Compound & Symmetry & Method & Volumetric mass density [g cm⁻³] & Decomposition energy (negative if stable) [meV atom⁻¹] & Cohesive energy (E$_{coh}$) [eV/atom] \\
\hline
LaW$_2$AsO$_9$ & C2/c & r2SCAN meta-GGA & 5.46 & 32 & 6.16 \\